Calculated properties

* reaction Ru(acac)3(g) + 8 O3(g) → Ru(s) + 15 CO2(g) + 21/2 H2(g), acac: acetylacetonate: ωB97M(2) with measured sublimation enthalpies (remark: the same calculation in ωB97M-V missed its lab check) ΔH_rxn(298 K) -63.86 eV
* reaction Pt(MeCp)(CH3)3(g) + SiH3CH3(g) → PtSi(s) + cyclo[C(CH2)CHCHCHCH](g) + 2 C2H4(g) + 4 H2(g): ωB97M(2) with measured sublimation enthalpies and rev-vdW-DF2's formation energy of the solid (remark: the same calculation in ωB97M-V missed its lab check) ΔH_rxn(298 K) 0.84 eV